formula & symmetry & method & volume [Å³/atom] \\
\hline
MgAuP & P63/mmc & PET-OMat-S (machine-learned potential) & 18.7 \\